RPBE predicts that diffusion of nitrogen along the Σ3 (112)[1-10] symmetrical tilt grain boundary in body-centered cubic tantalum (remark: the same calculation in r2SCAN missed its lab check) has a solute segregation energy from the preferred site in bulk tantalum (negative for binding) of -0.38 eV.
LAK on r²SCAN geometries gives a Ga atom (bonded to 4 O at 1.83 to 1.97 Å) in amorphous indium gallium zinc oxide with an atomic ratio of In:Ga:Zn = 3:1:1 (quenched structure 5, no defects) (remark: such values missed their lab check; a learned potential made the glass) a C_Q(⁷¹Ga) of 23.4 MHz.